First-principles data

- rhombohedral Ti4W4C5 (R3m), vanadium atom occupying a titanium lattice site (3-fold site), 1 out of 8: SCAN+rVV10 (remark: doubtful: it includes the strain energy of another functional's geometry) energy of substitution 0.85 eV